Compound & Symmetry & Theory & net spin moment [Bohr magnetons per atom] \\
\hline
SrPdZn & Pnma & DFT (r2SCAN) & 0.00 \\